Crystal; Symmetry; Theory; Remark; Formation energy from the elements [eV/atom]
Ba2Ge3Si; P-6m2; DFT (PBEsol); -; -0.49
HfTiNi2W2; Imm2; optB86b-vdW; doubtful: it includes the strain energy of another functional's geometry; -0.10
NbNiSn; F-43m; OFR2; -; -0.21
Ba2ErTaO6; Fm-3m; DFT (PBEsol); -; -3.18
Cd3Pt4Li; I4/mmm; optB86b-vdW; doubtful: it includes the strain energy of another functional's geometry; -0.36
VSn; P6/mmm; PET-OMAD-S (machine-learned potential); -; -0.09
Ta2W2Cu; I4/mmm; DFT (PBEsol); -; 0.06
Li2NaZnF6; Fm-3m; SevenNet-0 (machine-learned potential); -; -2.16